Interstitial N in wurtzite ZnO (P63mc) (charge +1, 2 unpaired electrons) was studied in r2SCAN + T-matrix (remark: not checked against measurements; the defect's scattering is probably a little low; a charged defect's resonance can depend on the cell's size; leaves out scattering by the defect's spin or reorientation; rough, as an atom is too loosely held to be harmonic), where its lowest frequency of resonant phonon scattering, identified from phase shifts, sharp or broad equals 2.6 THz. Within PBEsol (partly with r2SCAN force constants) + T-matrix, interstitial H in β-Ga2O3 (C2/m) (charge +1) (remark: not checked against measurements; the defect's scattering is probably a little low; a charged defect's resonance can depend on the cell's size; rough, as an atom is too loosely held to be harmonic) is found to have a lowest frequency of resonant phonon scattering, identified from phase shifts, sharp or broad of 2.1 THz. A Ta substitutional on Al in AlN (aluminum nitride) (charge state +2) was studied in r2SCAN + T-matrix (remark: not checked against measurements; the defect's scattering is probably a little low; a charged defect's resonance can depend on the cell's size), where its lowest frequency of resonant phonon scattering, identified from phase shifts, sharp or broad equals 3.4 THz. A Cl interstitial defect in 3C-silicon carbide (F-43m, #216) (charge state +1) was studied in r2SCAN + T-matrix (remark: not checked against measurements; the defect's scattering is probably a little low; a charged defect's resonance can depend on the cell's size), where its lowest frequency of resonant phonon scattering, identified from phase shifts, sharp or broad equals 4.6 THz. A Nb substitutional on Al in corundum (alumina) (charge state +2) was studied in PBEsol (partly with r2SCAN force constants) + T-matrix (remark: not checked against measurements; the defect's scattering is probably a little low; a charged defect's resonance can depend on the cell's size), where its lowest frequency of resonant phonon scattering, identified from phase shifts, sharp or broad equals 4.2 THz. Nb at a substitutional site in cubic diamond (carbon) (charge state -1, 2 unpaired electrons) was studied in HSE06 (partly with r2SCAN force constants) + T-matrix (remark: not checked against measurements; leaves out scattering by the defect's spin or reorientation; from a small supercell, whose images affect the defect strongly), where its lowest frequency of resonant phonon scattering, identified from phase shifts, sharp or broad equals 4.9 THz. A Sb substitutional on B in cubic boron arsenide (F-43m, #216) (electrically neutral) was studied in r2SCAN + T-matrix (remark: not checked against measurements; rough, as its electronic state depends on the k-points; rough, as an atom is too loosely held to be harmonic), where its lowest frequency of resonant phonon scattering, identified from phase shifts, sharp or broad equals 1.2 THz. Within r2SCAN + T-matrix, a Sb substitutional on B in zinc-blende boron phosphide (electrically neutral) (remark: not checked against measurements; rough, as its electronic state depends on the k-points) is found to have a lowest frequency of resonant phonon scattering, identified from phase shifts, sharp or broad of 2.4 THz.